{"compound": "hexagonal CoBaO3", "method": "PBEsol+Gutzwiller", "mass enhancement by the Gutzwiller approximation": 1.29, "electronic heat capacity coefficient γ by the Gutzwiller approximation, per formula unit [mJ/(mol K²)]": 23.9, "root-mean-square local moment along one axis by the Gutzwiller approximation, on the most magnetic site [μB]": 1.47}
{"compound": "TiLaO3", "space_group": "R-3c, no. 167", "method": "PBEsol+Gutzwiller", "mass enhancement by the Gutzwiller approximation": 1.11, "electronic heat capacity coefficient γ by the Gutzwiller approximation, per formula unit [mJ/(mol K²)]": 8.2, "root-mean-square local moment along one axis by the Gutzwiller approximation, on the most magnetic site [μB]": 1.32}
{"compound": "Ni5Ca", "space_group": "P6/mmm, no. 191", "method": "PBEsol+Gutzwiller", "mass enhancement by the Gutzwiller approximation": 1.48, "electronic heat capacity coefficient γ by the Gutzwiller approximation, per formula unit [mJ/(mol K²)]": 21.6, "root-mean-square local moment along one axis by the Gutzwiller approximation, on the most magnetic site [μB]": 1.36}
{"compound": "CoMnSmSiC", "space_group": "C2/m, no. 12", "method": "PBEsol+Gutzwiller", "remark": "4f moments left out", "mass enhancement by the Gutzwiller approximation": 1.18, "electronic heat capacity coefficient γ by the Gutzwiller approximation, per formula unit [mJ/(mol K²)]": 14.9, "root-mean-square local moment along one axis by the Gutzwiller approximation, on the most magnetic site [μB]": 1.92}